Calculated properties

[HSE06] YTiRuO6 [P312]: calculated energy band gap = 2.70 eV
[HSE06] Li2O [I41/amd]: calculated energy band gap = 4.26 eV; vs expt.: Li2O (Fm-3m): band gap 8.0 eV (single crystal)
[HSE06] Ag3SbS4 [Pmn21]: calculated energy band gap = 1.33 eV
[DD-RSH-CAM with spin-orbit coupling] Zn2HfTiN4 [Pm]: calculated energy band gap = 2.86 eV
[HSE06] AgMg2ScSe4 [Cmmm]: calculated energy band gap = 1.92 eV
[HSE06] B5As4P [I-4m2]: calculated energy band gap = 1.60 eV
[HSE06] As2S3 [P63cm]: calculated energy band gap = 2.33 eV; vs expt.: As2S3 (amorphous): optical gap 2.41 eV (295 K, Tauc plot)
[PBEsol] ZnCoS2 [P-4m2]: calculated energy band gap = 0.12 eV